First-principles data

crystal & space group & functional & total spin mag. moment incl. SO coupling [μB per formula unit] \\
\hline
cesium rubidium plutonium iodide (CsRb$_2$PuI$_8$) & P2/m & r²SCAN+U & 0.01 \\
potassium cobalt protactinium oxide (K$_2$Co$_2$PaO$_6$) & P1 & r²SCAN+U & 0.99 \\
francium sodium cadmium fluoride (Fr$_4$NaCd$_3$F$_{12}$) & Im$\bar{3}$m & r²SCAN & 0.99 \\
Ni5Sb & Cmmm & r²SCAN & 1.26 \\